Simulation summary

Q: What does PBEsol give for CoFe4 (R-3m) (remark: doubtful: it includes the strain energy of another functional's geometry)?
A: The formation energy is 0.0 eV per atom.

Q: What does MACE-MPA-0 (machine-learned potential) give for Be2HgCdS4 (P3m1)?
A: The G_VRH is 23.87 GPa, the modulus of elasticity (Hill average) is 63.45 GPa, the elastic tensor component C11 is 80.79 GPa, the elastic tensor component C12 is 42.69 GPa, the elastic tensor component C13 is 43.57 GPa and the elastic tensor component C33 is 160.4 GPa.

Q: What does PBE give for an atomically thin sheet of SnO (+1% biaxial strain in its plane)?
A: The CBM depth below vacuum is 2.4 eV.

Task: estimate the PBEsol result for AlGa5Sb6 (P3m1) (-1.5% biaxial strain in the (11-20) plane).
Answer: E(ε) − E(0) 4.573 meV per atom and avg. in-plane stress (+ = tension) -1.682 GPa

Task: estimate the PBE result for SiO2 (Fddd) (-0.5% uniaxial strain along [100]).
Answer: conduction-band effective mass 0.56 m0
Experiment gives SiO2 (amorphous) an electron mass of 0.5 m_e (film, tunnelling effective mass, thermally grown thin oxide, Fowler-Nordheim tunnelling).

Q: What does PBEsol give for LiAgGa2 (Fm-3m) (remark: doubtful)?
A: The mean Fermi velocity ⟨vF⟩ is 11.58 10⁵ m/s.

Task: estimate the AM05 result for LaLuTaNbO8 (P2) (+2% biaxial strain in the (010) plane).
Answer: hole effective mass mh* harmonically averaged over directions 1.899 m0

Q: What does PET-MAD-S 1.6 (machine-learned potential) give for Ca2PbSn5 (Pmmm)?
A: The compression modulus is 44 GPa.